Calculated properties

At the DFT-r2SCAN level, thallium-doped silicon (Fd-3m) with a substitutional dopant concentration of 7.7×10²⁰ cm⁻³ (1.56 at.%) (periodically repeated neutral dopants, lattice constants fixed at the undoped r2SCAN values, no SOC) (remark: not checked against measurements) shows a cell volume times rms matrix element of the dopant potential between valence states separated by 0.58 Å⁻¹ and lying 0.29 eV from the band edge of 140 eV Å³.

According to LAK on r2SCAN geometries, Zn-doped GaN (P63mc, 2.08% of Ga sites substituted, 9.2×10²⁰ cm⁻³) (periodically repeated neutral dopants, lattice constants fixed at the undoped r2SCAN values, no SOC) (remark: not checked against measurements) has a cell volume times rms matrix element of the dopant potential between valence states separated by 0.61 Å⁻¹ and lying 0.17 eV from the band edge of 59 eV Å³.

According to TASK on r2SCAN geometries, F-43m InP containing 3.1×10²⁰ cm⁻³ of Mg_In defects (1.56% of In sites) (ordered neutral dopants, r2SCAN+rVV10 lattice parameters of the pristine host, spin-orbit coupling neglected) (remark: not checked against measurements) has a cell volume times rms matrix element of the dopant potential between valence states separated by 0.46 Å⁻¹ and lying 0.16 eV from the band edge of 22 eV Å³.

According to LAK on r2SCAN geometries, Si3Ge:B (P-4m2, [B] = 7.5×10²⁰ cm⁻³, 2.08% of Si sites) (ordered alloy, periodic array of neutral dopants, site beside 4 Si, at the undoped r2SCAN lattice, site symmetry -42m, no spin-orbit coupling) (remark: not checked against measurements; another form is close in energy, and other methods may prefer it) has a cell volume times rms matrix element of the dopant potential between valence states separated by 0.57 Å⁻¹ and lying 0.32 eV from the band edge of 35 eV Å³.

According to DFT-r2SCAN, Tl-doped Si (Fd-3m, 3.12 at.% substitutional Tl, 1.5×10²¹ cm⁻³) (periodically repeated neutral dopants, lattice constants fixed at the undoped r2SCAN values, no SOC) (remark: not checked against measurements) has a cell volume times rms matrix element of the dopant potential between valence states separated by 0.82 Å⁻¹ and lying 0.32 eV from the band edge of 160 eV Å³.

At the LAK on r2SCAN geometries level, heavily carbon-doped InAs (F-43m, 1.1×10²¹ dopant atoms/cm³ on 6.25% of the arsenic sites) (ordered neutral dopants, r2SCAN+rVV10 lattice parameters of the pristine host, spin-orbit coupling neglected) (remark: not checked against measurements) shows a cell volume times rms matrix element of the dopant potential between valence states separated by 0.73 Å⁻¹ and lying 0.26 eV from the band edge of 19 eV Å³.

According to TASK on r2SCAN geometries, SiGe (F-43m) with B on 0.926% of the Si sites (2.2×10²⁰ cm⁻³) (ordered alloy, periodic array of neutral dopants, at the undoped r2SCAN lattice, no spin-orbit coupling) (remark: not checked against measurements) has a cell volume times rms matrix element of the dopant potential between valence states separated by 0.38 Å⁻¹ and lying 0.14 eV from the band edge of 50 eV Å³.

At the HSE06 on r2SCAN geometries level, In-substituted 4H-SiC (P63mc, 2.08% of C atoms replaced, dopant density 1.0×10²¹ cm⁻³) (uncharged dopants in a regular array, each on a hexagonal site next to 4 silicon atoms, r2SCAN lattice as before doping, 3m symmetry at the dopant, SOC ignored) (remark: not checked against measurements; another form is close in energy, and other methods may prefer it) shows a cell volume times rms matrix element of the dopant potential between valence states separated by 0.68 Å⁻¹ and lying 0.26 eV from the band edge of 45 eV Å³.

According to LAK on r2SCAN geometries, InAs (F-43m) with C on 3.12% of the As sites (5.6×10²⁰ cm⁻³) (periodic array of neutral dopants, at the undoped r2SCAN+rVV10 lattice, no spin-orbit coupling) (remark: not checked against measurements) has a cell volume times rms matrix element of the dopant potential between valence states separated by 0.52 Å⁻¹ and lying 0.24 eV from the band edge of 44 eV Å³.

According to TASK on r2SCAN geometries, zinc-blende SiC (3C, F-43m) with 6.25% B substitution on the Si sublattice (3.0×10²¹ dopants/cm³) (periodically repeated neutral dopants, lattice constants fixed at the undoped r2SCAN values, no SOC) (remark: not checked against measurements) has a cell volume times rms matrix element of the dopant potential between valence states separated by 1.02 Å⁻¹ and lying 0.17 eV from the band edge of 34 eV Å³.

At the r2SCAN on r2SCAN+rVV10 geometries level, 2H-WS2:As (P63/mmc, [As] = 3.7×10²⁰ cm⁻³, 1% of S sites) (bulk layered compound, periodic impurities in the neutral charge state, lattice vectors from r2SCAN+rVV10 before doping, SOC off) (remark: not checked against measurements) shows a cell volume times rms matrix element of the dopant potential between valence states separated by 0.46 Å⁻¹ and lying 0.34 eV from the band edge of 93 eV Å³.

At the HSE06 on r2SCAN geometries level, aluminum-doped silicon (Fd-3m) with a substitutional dopant concentration of 7.7×10²⁰ cm⁻³ (1.56 at.%) (periodically repeated neutral dopants, lattice constants fixed at the undoped r2SCAN values, no SOC) (remark: not checked against measurements) shows a cell volume times rms matrix element of the dopant potential between valence states separated by 0.58 Å⁻¹ and lying 0.29 eV from the band edge of 81 eV Å³.